gaseous [NiCl2]2 by ωB97M-V//PBE0-D3(BJ) (remark: spin-contaminated; a ground state's spin is unsure) -> energy of the quintet relative to the singlet 1.3 kJ/mol
gaseous [Mo(OMe)4]2 by ωB97M(2)//PBE0-D3(BJ) (remark: a ground state's spin is unsure) -> energy of the quintet relative to the singlet 4.9 kJ/mol
gaseous [NiI2]2 by ωB97M(2)//PBE0-D3(BJ) (remark: a ground state's spin is unsure) -> energy of the quintet relative to the singlet 20.3 kJ/mol